Relaxed structures from a DFT study of an ordered alloy with Bi on 1 of 16 Ge sites in Ge (Fd-3m); neutral Ge15Bi cell of symmetry F-43m, in tension along [111]

They can include metastable forms, forms that only their symmetry keeps from distorting, and reference structures, such as a clean host or a free molecule. Many lattices were held, and may come from another functional.

The crystal with its guest (Ge15Bi), relaxed in r2SCAN with the lattice free:
{"group": "R3m", "cell": {"a": 8.198, "c": 20.087}, "sites": [["Bi", "3a", 0, 0, 0.0001], ["Ge", "3a", 0, 0, 0.1349], ["Ge", "3a", 0, 0, 0.5], ["Ge", "3a", 0, 0, 0.6242], ["Ge", "9b", 0.0021, 0.5011, 0.1252], ["Ge", "9b", 0.0022, 0.5011, 0.4995], ["Ge", "9b", 0.1677, 0.3355, 0.3339], ["Ge", "9b", 0.1798, 0.3597, 0.955]]}

The crystal with its guest (Ge15Bi), relaxed in r2SCAN with its tensile strain held at 1% and its other strains free:
{"group": "R3m", "cell": {"a": 8.175, "c": 20.275}, "sites": [["Bi", "3a", 0, 0, 0.9991], ["Ge", "3a", 0, 0, 0.3761], ["Ge", "3a", 0, 0, 0.4997], ["Ge", "3a", 0, 0, 0.8649], ["Ge", "9b", 0.0022, 0.5011, 0.9994], ["Ge", "9b", 0.0257, 0.5128, 0.3787], ["Ge", "9b", 0.1678, 0.3356, 0.2084], ["Ge", "9b", 0.1681, 0.3361, 0.8335]]}

The crystal with its guest (Ge15Bi), relaxed in r2SCAN with its tensile strain held at 2.5% and its other strains free:
{"group": "R3m", "cell": {"a": 8.149, "c": 20.576}, "sites": [["Bi", "3a", 0, 0, 0.9975], ["Ge", "3a", 0, 0, 0.3767], ["Ge", "3a", 0, 0, 0.4995], ["Ge", "3a", 0, 0, 0.8643], ["Ge", "9b", 0.0022, 0.5011, 0.9994], ["Ge", "9b", 0.0242, 0.5121, 0.3791], ["Ge", "9b", 0.1679, 0.3358, 0.209], ["Ge", "9b", 0.1687, 0.3373, 0.8331]]}

The crystal with its guest (Ge15Bi), relaxed in r2SCAN with its tensile strain held at 5% and its other strains free:
{"group": "R3m", "cell": {"a": 8.112, "c": 21.078}, "sites": [["Bi", "3a", 0, 0, 0.9963], ["Ge", "3a", 0, 0, 0.3772], ["Ge", "3a", 0, 0, 0.4991], ["Ge", "3a", 0, 0, 0.8645], ["Ge", "9b", 0.002, 0.501, 0.9994], ["Ge", "9b", 0.0228, 0.5114, 0.3797], ["Ge", "9b", 0.168, 0.3361, 0.2095], ["Ge", "9b", 0.1691, 0.3381, 0.8325]]}

The crystal with its guest (Ge15Bi), relaxed in r2SCAN with its tensile strain held at 7.5% and its other strains free:
{"group": "R3m", "cell": {"a": 8.084, "c": 21.58}, "sites": [["Bi", "3a", 0, 0, 0.9951], ["Ge", "3a", 0, 0, 0.3775], ["Ge", "3a", 0, 0, 0.4988], ["Ge", "3a", 0, 0, 0.8642], ["Ge", "9b", 0.0019, 0.501, 0.9996], ["Ge", "9b", 0.0213, 0.5107, 0.3799], ["Ge", "9b", 0.1681, 0.3363, 0.2097], ["Ge", "9b", 0.1695, 0.3389, 0.8321]]}

The crystal with its guest (Ge15Bi), relaxed in r2SCAN with its tensile strain held at 10% and its other strains free:
{"group": "R3m", "cell": {"a": 8.064, "c": 22.082}, "sites": [["Bi", "3a", 0, 0, 0.0056], ["Ge", "3a", 0, 0, 0.1359], ["Ge", "3a", 0, 0, 0.5013], ["Ge", "3a", 0, 0, 0.6224], ["Ge", "9b", 0.0031, 0.5016, 0.1237], ["Ge", "9b", 0.0061, 0.503, 0.5013], ["Ge", "9b", 0.1675, 0.335, 0.3334], ["Ge", "9b", 0.1768, 0.3535, 0.9532]]}

The crystal with its guest (Ge15Bi), relaxed in r2SCAN with its tensile strain held at 12.5% and its other strains free:
{"group": "R3m", "cell": {"a": 8.069, "c": 22.584}, "sites": [["Bi", "3a", 0, 0, 0.0059], ["Ge", "3a", 0, 0, 0.136], ["Ge", "3a", 0, 0, 0.5011], ["Ge", "3a", 0, 0, 0.6223], ["Ge", "9b", 0.003, 0.5015, 0.1242], ["Ge", "9b", 0.0062, 0.5031, 0.5014], ["Ge", "9b", 0.1675, 0.335, 0.3328], ["Ge", "9b", 0.1764, 0.3528, 0.9532]]}

The crystal with its guest (Ge15Bi), relaxed in r2SCAN with its tensile strain held at 11.25% and its other strains free:
{"group": "R3m", "cell": {"a": 8.051, "c": 22.333}, "sites": [["Bi", "3a", 0, 0, 0.0058], ["Ge", "3a", 0, 0, 0.1359], ["Ge", "3a", 0, 0, 0.5013], ["Ge", "3a", 0, 0, 0.6224], ["Ge", "9b", 0.0031, 0.5016, 0.1239], ["Ge", "9b", 0.0063, 0.5031, 0.5013], ["Ge", "9b", 0.1675, 0.335, 0.3332], ["Ge", "9b", 0.1766, 0.3532, 0.9531]]}

The crystal with its guest (Ge15Bi), relaxed in r2SCAN with its tensile strain held at 11.87% and its other strains free:
{"group": "R3m", "cell": {"a": 8.042, "c": 22.457}, "sites": [["Bi", "3a", 0, 0, 0.006], ["Ge", "3a", 0, 0, 0.136], ["Ge", "3a", 0, 0, 0.5012], ["Ge", "3a", 0, 0, 0.6223], ["Ge", "9b", 0.0031, 0.5016, 0.1239], ["Ge", "9b", 0.0064, 0.5032, 0.5014], ["Ge", "9b", 0.1675, 0.335, 0.3331], ["Ge", "9b", 0.1764, 0.3529, 0.9531]]}

The crystal with its guest (Ge15Bi), relaxed in r2SCAN with its tensile strain held at 15% and its other strains free:
{"group": "R3m", "cell": {"a": 8.026, "c": 23.085}, "sites": [["Bi", "3a", 0, 0, 0.9935], ["Ge", "3a", 0, 0, 0.3778], ["Ge", "3a", 0, 0, 0.4989], ["Ge", "3a", 0, 0, 0.8635], ["Ge", "9b", 0.0014, 0.5007, 0.0012], ["Ge", "9b", 0.0183, 0.5092, 0.3804], ["Ge", "9b", 0.1682, 0.3364, 0.2088], ["Ge", "9b", 0.1701, 0.3402, 0.8318]]}

The crystal with its guest (Ge15Bi), relaxed in r2SCAN with its tensile strain held at 20% and its other strains free:
{"group": "R3m", "cell": {"a": 8.007, "c": 24.089}, "sites": [["Bi", "3a", 0, 0, 0.9945], ["Ge", "3a", 0, 0, 0.3801], ["Ge", "3a", 0, 0, 0.4975], ["Ge", "3a", 0, 0, 0.8591], ["Ge", "9b", 0.0007, 0.5004, 0.0072], ["Ge", "9b", 0.0147, 0.5073, 0.3825], ["Ge", "9b", 0.1678, 0.3357, 0.2038], ["Ge", "9b", 0.1704, 0.3407, 0.8295]]}

The crystal with its guest (Ge15Bi), relaxed in r2SCAN with its tensile strain held at 18.75% and its other strains free:
{"group": "R3m", "cell": {"a": 8.003, "c": 23.838}, "sites": [["Bi", "3a", 0, 0, 0.0065], ["Ge", "3a", 0, 0, 0.1385], ["Ge", "3a", 0, 0, 0.5011], ["Ge", "3a", 0, 0, 0.621], ["Ge", "9b", 0.0022, 0.5011, 0.1269], ["Ge", "9b", 0.0073, 0.5037, 0.5026], ["Ge", "9b", 0.1674, 0.3348, 0.3293], ["Ge", "9b", 0.1749, 0.3498, 0.9521]]}

The crystal with its guest (Ge15Bi), relaxed in r2SCAN with its tensile strain held at 17.5% and its other strains free:
{"group": "R3m", "cell": {"a": 8.011, "c": 23.587}, "sites": [["Bi", "3a", 0, 0, 0.9937], ["Ge", "3a", 0, 0, 0.3784], ["Ge", "3a", 0, 0, 0.4988], ["Ge", "3a", 0, 0, 0.8626], ["Ge", "9b", 0.0015, 0.5007, 0.0028], ["Ge", "9b", 0.0174, 0.5087, 0.3809], ["Ge", "9b", 0.1679, 0.3359, 0.2073], ["Ge", "9b", 0.1702, 0.3404, 0.8312]]}

The crystal with its guest (Ge15Bi), relaxed in PBEsol with the lattice free:
{"group": "F-43m", "cell": {"a": 11.561}, "sites": [["Bi", "4a", 0, 0, 0], ["Ge", "4b", 0, 0, 0.5], ["Ge", "16e", 0.1242, 0.1242, 0.6242], ["Ge", "16e", 0.1353, 0.1353, 0.1353], ["Ge", "24g", 0.0021, 0.25, 0.75]]}

The crystal with its guest (Ge15Bi), relaxed in PBEsol with its tensile strain held at 1% and its other strains free:
{"group": "R3m", "cell": {"a": 8.153, "c": 20.224}, "sites": [["Bi", "3a", 0, 0, 0.999], ["Ge", "3a", 0, 0, 0.3762], ["Ge", "3a", 0, 0, 0.4997], ["Ge", "3a", 0, 0, 0.8645], ["Ge", "9b", 0.0028, 0.5014, 0.9992], ["Ge", "9b", 0.0265, 0.5133, 0.3788], ["Ge", "9b", 0.1678, 0.3356, 0.2085], ["Ge", "9b", 0.1684, 0.3368, 0.8337]]}

The crystal with its guest (Ge15Bi), relaxed in PBEsol with its tensile strain held at 2.5% and its other strains free:
{"group": "R3m", "cell": {"a": 8.129, "c": 20.525}, "sites": [["Bi", "3a", 0, 0, 0.0028], ["Ge", "3a", 0, 0, 0.1362], ["Ge", "3a", 0, 0, 0.5005], ["Ge", "3a", 0, 0, 0.6233], ["Ge", "9b", 0.0027, 0.5013, 0.1241], ["Ge", "9b", 0.0047, 0.5024, 0.5001], ["Ge", "9b", 0.168, 0.3359, 0.3341], ["Ge", "9b", 0.179, 0.358, 0.9541]]}

The crystal with its guest (Ge15Bi), relaxed in PBEsol with its tensile strain held at 5% and its other strains free:
{"group": "R3m", "cell": {"a": 8.097, "c": 21.025}, "sites": [["Bi", "3a", 0, 0, 0.0045], ["Ge", "3a", 0, 0, 0.1364], ["Ge", "3a", 0, 0, 0.5009], ["Ge", "3a", 0, 0, 0.6227], ["Ge", "9b", 0.003, 0.5015, 0.1235], ["Ge", "9b", 0.006, 0.503, 0.5007], ["Ge", "9b", 0.1678, 0.3357, 0.334], ["Ge", "9b", 0.1781, 0.3561, 0.9536]]}

The crystal with its guest (Ge15Bi), relaxed in PBEsol with its tensile strain held at 7.5% and its other strains free:
{"group": "R3m", "cell": {"a": 8.058, "c": 21.526}, "sites": [["Bi", "3a", 0, 0, 0.0059], ["Ge", "3a", 0, 0, 0.1366], ["Ge", "3a", 0, 0, 0.5013], ["Ge", "3a", 0, 0, 0.6224], ["Ge", "9b", 0.0032, 0.5016, 0.123], ["Ge", "9b", 0.0069, 0.5035, 0.5012], ["Ge", "9b", 0.1678, 0.3356, 0.3339], ["Ge", "9b", 0.1773, 0.3547, 0.9532]]}

The crystal with its guest (Ge15Bi), relaxed in PBEsol with its tensile strain held at 10% and its other strains free:
{"group": "R3m", "cell": {"a": 8.041, "c": 22.027}, "sites": [["Bi", "3a", 0, 0, 0.0064], ["Ge", "3a", 0, 0, 0.1364], ["Ge", "3a", 0, 0, 0.5014], ["Ge", "3a", 0, 0, 0.6222], ["Ge", "9b", 0.0034, 0.5017, 0.1232], ["Ge", "9b", 0.0072, 0.5036, 0.5014], ["Ge", "9b", 0.1677, 0.3354, 0.3337], ["Ge", "9b", 0.1769, 0.3539, 0.9529]]}

The crystal with its guest (Ge15Bi), relaxed in PBEsol with its tensile strain held at 12.5% and its other strains free:
{"group": "R3m", "cell": {"a": 8.015, "c": 22.527}, "sites": [["Bi", "3a", 0, 0, 0.0069], ["Ge", "3a", 0, 0, 0.1362], ["Ge", "3a", 0, 0, 0.5015], ["Ge", "3a", 0, 0, 0.6219], ["Ge", "9b", 0.0033, 0.5017, 0.1234], ["Ge", "9b", 0.0074, 0.5037, 0.5016], ["Ge", "9b", 0.1677, 0.3354, 0.3335], ["Ge", "9b", 0.1767, 0.3534, 0.9527]]}

The crystal with its guest (Ge15Bi), relaxed in PBEsol with its tensile strain held at 15% and its other strains free:
{"group": "R3m", "cell": {"a": 7.989, "c": 23.028}, "sites": [["Bi", "3a", 0, 0, 0.9928], ["Ge", "3a", 0, 0, 0.3786], ["Ge", "3a", 0, 0, 0.4987], ["Ge", "3a", 0, 0, 0.8636], ["Ge", "9b", 0.0022, 0.5011, 0.0004], ["Ge", "9b", 0.0192, 0.5096, 0.3809], ["Ge", "9b", 0.1682, 0.3364, 0.2095], ["Ge", "9b", 0.1706, 0.3412, 0.8314]]}

The crystal with its guest (Ge15Bi), relaxed in PBEsol with its tensile strain held at 20% and its other strains free:
{"group": "R3m", "cell": {"a": 7.964, "c": 24.029}, "sites": [["Bi", "3a", 0, 0, 0.9939], ["Ge", "3a", 0, 0, 0.3807], ["Ge", "3a", 0, 0, 0.4968], ["Ge", "3a", 0, 0, 0.8613], ["Ge", "9b", 0.0018, 0.5009, 0.0045], ["Ge", "9b", 0.017, 0.5085, 0.3829], ["Ge", "9b", 0.1681, 0.3362, 0.2056], ["Ge", "9b", 0.1705, 0.341, 0.8294]]}

The crystal with its guest (Ge15Bi), relaxed in PBEsol with its tensile strain held at 17.5% and its other strains free:
{"group": "R3m", "cell": {"a": 7.972, "c": 23.528}, "sites": [["Bi", "3a", 0, 0, 0.9931], ["Ge", "3a", 0, 0, 0.3793], ["Ge", "3a", 0, 0, 0.4982], ["Ge", "3a", 0, 0, 0.8631], ["Ge", "9b", 0.0021, 0.5011, 0.0017], ["Ge", "9b", 0.0187, 0.5093, 0.3816], ["Ge", "9b", 0.1681, 0.3361, 0.2082], ["Ge", "9b", 0.1705, 0.341, 0.8307]]}

The crystal with its guest (Ge15Bi), relaxed in RPBE with the lattice free:
{"group": "F-43m", "cell": {"a": 11.89}, "sites": [["Bi", "4a", 0, 0, 0], ["Ge", "4b", 0, 0, 0.5], ["Ge", "16e", 0.124, 0.124, 0.376], ["Ge", "16e", 0.1345, 0.1345, 0.8655], ["Ge", "24g", 0.0018, 0.25, 0.25]]}

The crystal with its guest (Ge15Bi), relaxed in RPBE with its tensile strain held at 1% and its other strains free:
{"group": "R3m", "cell": {"a": 8.384, "c": 20.8}, "sites": [["Bi", "3a", 0, 0, 0.0007], ["Ge", "3a", 0, 0, 0.1345], ["Ge", "3a", 0, 0, 0.5003], ["Ge", "3a", 0, 0, 0.6237], ["Ge", "9b", 0.0029, 0.5014, 0.4998], ["Ge", "9b", 0.0029, 0.5014, 0.125], ["Ge", "9b", 0.1679, 0.3358, 0.334], ["Ge", "9b", 0.1791, 0.3583, 0.9548]]}

The crystal with its guest (Ge15Bi), relaxed in RPBE with its tensile strain held at 2.5% and its other strains free:
{"group": "R3m", "cell": {"a": 8.358, "c": 21.109}, "sites": [["Bi", "3a", 0, 0, 0.9983], ["Ge", "3a", 0, 0, 0.3766], ["Ge", "3a", 0, 0, 0.4993], ["Ge", "3a", 0, 0, 0.8655], ["Ge", "9b", 0.0025, 0.5013, 0.9992], ["Ge", "9b", 0.0242, 0.5121, 0.3789], ["Ge", "9b", 0.1682, 0.3364, 0.2087], ["Ge", "9b", 0.1684, 0.3368, 0.8332]]}

The crystal with its guest (Ge15Bi), relaxed in RPBE with its tensile strain held at 5% and its other strains free:
{"group": "R3m", "cell": {"a": 8.329, "c": 21.624}, "sites": [["Bi", "3a", 0, 0, 0.003], ["Ge", "3a", 0, 0, 0.1347], ["Ge", "3a", 0, 0, 0.5009], ["Ge", "3a", 0, 0, 0.6229], ["Ge", "9b", 0.0032, 0.5016, 0.1242], ["Ge", "9b", 0.0043, 0.5022, 0.5005], ["Ge", "9b", 0.1679, 0.3358, 0.3341], ["Ge", "9b", 0.1782, 0.3563, 0.954]]}

The crystal with its guest (Ge15Bi), relaxed in RPBE with its tensile strain held at 7.5% and its other strains free:
{"group": "R3m", "cell": {"a": 8.292, "c": 22.139}, "sites": [["Bi", "3a", 0, 0, 0.9961], ["Ge", "3a", 0, 0, 0.3773], ["Ge", "3a", 0, 0, 0.4988], ["Ge", "3a", 0, 0, 0.8653], ["Ge", "9b", 0.0024, 0.5012, 0.9994], ["Ge", "9b", 0.0221, 0.511, 0.3797], ["Ge", "9b", 0.1683, 0.3366, 0.2094], ["Ge", "9b", 0.1692, 0.3383, 0.8324]]}

The crystal with its guest (Ge15Bi), relaxed in RPBE with its tensile strain held at 10% and its other strains free:
{"group": "R3m", "cell": {"a": 8.268, "c": 22.654}, "sites": [["Bi", "3a", 0, 0, 0.0047], ["Ge", "3a", 0, 0, 0.1349], ["Ge", "3a", 0, 0, 0.5012], ["Ge", "3a", 0, 0, 0.6226], ["Ge", "9b", 0.0033, 0.5017, 0.124], ["Ge", "9b", 0.0055, 0.5028, 0.5011], ["Ge", "9b", 0.1678, 0.3355, 0.3336], ["Ge", "9b", 0.1772, 0.3544, 0.9535]]}

The crystal with its guest (Ge15Bi), relaxed in RPBE with its tensile strain held at 12.5% and its other strains free:
{"group": "R3m", "cell": {"a": 8.24, "c": 23.168}, "sites": [["Bi", "3a", 0, 0, 0.9949], ["Ge", "3a", 0, 0, 0.3776], ["Ge", "3a", 0, 0, 0.499], ["Ge", "3a", 0, 0, 0.8648], ["Ge", "9b", 0.0022, 0.5011, 0.0003], ["Ge", "9b", 0.0205, 0.5102, 0.38], ["Ge", "9b", 0.1682, 0.3364, 0.2089], ["Ge", "9b", 0.1696, 0.3392, 0.8321]]}

The crystal with its guest (Ge15Bi), relaxed in RPBE with its tensile strain held at 20% and its other strains free:
{"group": "R3m", "cell": {"a": 8.226, "c": 24.713}, "sites": [["Bi", "3a", 0, 0, 0.0036], ["Ge", "3a", 0, 0, 0.1408], ["Ge", "3a", 0, 0, 0.5024], ["Ge", "3a", 0, 0, 0.62], ["Ge", "9b", 0.0019, 0.5009, 0.1315], ["Ge", "9b", 0.0061, 0.503, 0.5042], ["Ge", "9b", 0.1669, 0.3339, 0.3247], ["Ge", "9b", 0.1742, 0.3485, 0.9507]]}

The crystal with its guest (Ge15Bi), relaxed in RPBE with its tensile strain held at 15% and its other strains free:
{"group": "R3m", "cell": {"a": 8.225, "c": 23.683}, "sites": [["Bi", "3a", 0, 0, 0.0054], ["Ge", "3a", 0, 0, 0.1357], ["Ge", "3a", 0, 0, 0.5011], ["Ge", "3a", 0, 0, 0.6221], ["Ge", "9b", 0.003, 0.5015, 0.1251], ["Ge", "9b", 0.0062, 0.5031, 0.5016], ["Ge", "9b", 0.1677, 0.3353, 0.3322], ["Ge", "9b", 0.1764, 0.3528, 0.9531]]}

The crystal with its guest (Ge15Bi), relaxed in RPBE with its tensile strain held at 18.75% and its other strains free:
{"group": "R3m", "cell": {"a": 8.217, "c": 24.456}, "sites": [["Bi", "3a", 0, 0, 0.9953], ["Ge", "3a", 0, 0, 0.3791], ["Ge", "3a", 0, 0, 0.4984], ["Ge", "3a", 0, 0, 0.8614], ["Ge", "9b", 0.0014, 0.5007, 0.0052], ["Ge", "9b", 0.0169, 0.5085, 0.3816], ["Ge", "9b", 0.1678, 0.3356, 0.2049], ["Ge", "9b", 0.1699, 0.3398, 0.8303]]}

The crystal with its guest (Ge15Bi), relaxed in RPBE with its tensile strain held at 18.12% and its other strains free:
{"group": "R3m", "cell": {"a": 8.21, "c": 24.326}, "sites": [["Bi", "3a", 0, 0, 0.9947], ["Ge", "3a", 0, 0, 0.3785], ["Ge", "3a", 0, 0, 0.4989], ["Ge", "3a", 0, 0, 0.8624], ["Ge", "9b", 0.0015, 0.5007, 0.0037], ["Ge", "9b", 0.0177, 0.5088, 0.381], ["Ge", "9b", 0.1679, 0.3359, 0.2061], ["Ge", "9b", 0.17, 0.3399, 0.831]]}

The crystal with its guest (Ge15Bi), relaxed in RPBE with its tensile strain held at 16.98% and its other strains free:
{"group": "R3m", "cell": {"a": 8.217, "c": 24.091}, "sites": [["Bi", "3a", 0, 0, 0.9946], ["Ge", "3a", 0, 0, 0.3782], ["Ge", "3a", 0, 0, 0.4989], ["Ge", "3a", 0, 0, 0.8634], ["Ge", "9b", 0.0017, 0.5009, 0.0025], ["Ge", "9b", 0.0185, 0.5093, 0.3806], ["Ge", "9b", 0.168, 0.3361, 0.2071], ["Ge", "9b", 0.1699, 0.3398, 0.8314]]}

The crystal with its guest (Ge15Bi), relaxed in RPBE with its tensile strain held at 17.5% and its other strains free:
{"group": "R3m", "cell": {"a": 8.217, "c": 24.198}, "sites": [["Bi", "3a", 0, 0, 0.9948], ["Ge", "3a", 0, 0, 0.3785], ["Ge", "3a", 0, 0, 0.4988], ["Ge", "3a", 0, 0, 0.8629], ["Ge", "9b", 0.0017, 0.5008, 0.0032], ["Ge", "9b", 0.0181, 0.5091, 0.3809], ["Ge", "9b", 0.168, 0.3359, 0.2065], ["Ge", "9b", 0.1699, 0.3397, 0.8311]]}

The crystal with its guest (Ge15Bi), relaxed in RPBE with its tensile strain held at 16.15% and its other strains free:
{"group": "R3m", "cell": {"a": 8.222, "c": 23.92}, "sites": [["Bi", "3a", 0, 0, 0.9946], ["Ge", "3a", 0, 0, 0.378], ["Ge", "3a", 0, 0, 0.499], ["Ge", "3a", 0, 0, 0.8638], ["Ge", "9b", 0.0018, 0.5009, 0.0018], ["Ge", "9b", 0.0189, 0.5095, 0.3804], ["Ge", "9b", 0.1681, 0.3362, 0.2077], ["Ge", "9b", 0.1699, 0.3397, 0.8316]]}
